Calculated properties

| Formula | Space group | Case | experimental value | Functional | Remark | ΔHf [eV per atom] |
|---|---|---|---|---|---|---|
| SnSiO4 | Pmn21 | - | - | r2SCAN meta-GGA | - | -2.29 |
| magnesium zinc cadmium oxide (MgZnCd2O4) | Amm2 | - | - | DFT (PBEsol) | - | -1.53 |
| high-temperature tetragonal NbPO5 | - | - | - | DFT (PBEsol) | - | -2.59 |
| Pt4SSe7 | Pm | - | - | DFT-LDA | doubtful: it includes the strain energy of another functional's geometry | -0.41 |
| W2MoS5Se | Cm | 2D form, layer number N = 1 | - | PET-OMat-S+D3(BJ) (machine-learned potential) | - | -0.82 |
| In2PSb | R3m | - | - | DFT (PBEsol) | - | -0.08 |
| β-NiS | - | - | formation enthalpy = -82 kJ/mol (millerite, 298.15 K) | DFT-LDA | - | -0.59 |
| hafnium iridium cobalt arsenide (HfIr3Co3As4) | Amm2 | - | - | r2SCAN meta-GGA | doubtful: it includes the strain energy of another functional's geometry | -0.24 |
| rhenium silver chloride (ReAg2Cl6) | R-3 | 2D form, layer number N = 1 | - | rev-vdW-DF2 | - | -0.58 |
| KLaC2O6 | Cm | - | - | PBE+D4 | doubtful: it includes the strain energy of another functional's geometry | -2.15 |
| Zn2SnSiO6 | R-3 | - | - | DFT (PBEsol) | - | -1.86 |
| SiGe | Pm | - | - | DFT (PBE) | - | 0.02 |